DFT results

In2BP3O12 in No. 176 by HSE06+D3 => calculated E_gap 6.21 eV
wolframite InTaO4 by vdW-DF3-opt2 => elastic stiffness c33 290 GPa, elastic stiffness c44 74.6 GPa, elastic stiffness c66 71.5 GPa